Computed values

[VASP (RPBE)] Pd3Pt/Ir(111), 25 °C, 1000 Pa: lowest ΔE for place exchange with the second layer = 0.57 eV, activation energy for O + H = 1.05 eV, E_a(OH + H) = 0.77 eV, log10 of the time to clean the surface in seconds = 3.47
[VASP (RPBE)] Ni3Ag-coated nickel (111) at 277 °C under a strain of +2%: lowest ΔE for place exchange with the second layer = 1.04 eV, CO adsorption energy E_ads = -1.46 eV, C-O stretch freq. (CO, top site) = 2020 cm-1, surface coverage of adsorbed CO = 0.33 ML
[our DFT code (PBE)] Pt/Ru(0001), 260 °C, 10000 Pa: lowest ΔE for place exchange with the second layer = 0.61 eV, activation energy for O + H = 0.67 eV, E_a(OH + H) = 0.28 eV, log10 of the time to clean the surface in seconds = -5.84
[VASP (RPBE)] Pt/Ir/Ru(0001) surface (T = 25 °C, p = 10 Pa): lowest ΔE for place exchange with the second layer = 0.62 eV, activation energy for O + H = 1.03 eV, E_a(OH + H) = 0.54 eV, log10 of the time to clean the surface in seconds = 4.68
[our DFT code (PBE)] Pt-terminated Pt/Ir bilayer on Au(111) with an imposed strain of +1% at T = 300 °C and P = 100 Pa: lowest ΔE for place exchange with the second layer = -0.02 eV, activation energy for O + H = 0.97 eV, E_a(OH + H) = 0.68 eV, log10 of the time to clean the surface in seconds = -4.10
[VASP (RPBE)] Cu3Pd-covered copper (111) strained by +2% and held at 400 °C under 100 Pa: lowest ΔE for place exchange with the second layer = 0.09 eV, activation energy for O + H = 1.04 eV, log10 of the time to clean the surface in seconds = -0.16
[VASP (RPBE)] Ru3Pt layer on the (111) face of iridium held at 100 °C and 1000 Pa: lowest ΔE for place exchange with the second layer = -0.39 eV, activation energy for O + H = 1.46 eV, E_a(OH + H) = 1.13 eV, log10 of the time to clean the surface in seconds = 5.13
[RPBE] Pt3Rh layer on the (111) face of rhodium held at 250 °C and 3000 Pa: lowest ΔE for place exchange with the second layer = 0.47 eV, E_a(OH + H) = 0.26 eV
[VASP (RPBE)] Au3Ag/Au(111), 180 °C, 100 Pa: lowest ΔE for place exchange with the second layer = -0.18 eV, activation energy for O + H = 0.70 eV, E_a(OH + H) = 0.33 eV, log10 of the time to clean the surface in seconds = 6.86
[VASP (RPBE)] Pt3In-covered ruthenium (0001) strained by −1% and held at 160 °C under 10000 Pa: lowest ΔE for place exchange with the second layer = 1.17 eV, activation energy for O + H = 0.80 eV, E_a(OH + H) = 0.63 eV, log10 of the time to clean the surface in seconds = 1.43
[our DFT code (PBE)] Ir/Re/Ru(0001) at +1.5% strain, 150 °C, 100 Pa: lowest ΔE for place exchange with the second layer = 0.88 eV, activation energy for O + H = 0.95 eV, log10 of the time to clean the surface in seconds = 0.69
[our DFT code (PBE)] Os/Ru/Rh(111) surface (T = 190 °C, p = 10000 Pa): lowest ΔE for place exchange with the second layer = -0.11 eV, activation energy for O + H = 1.75 eV, E_a(OH + H) = 0.76 eV, log10 of the time to clean the surface in seconds = 5.37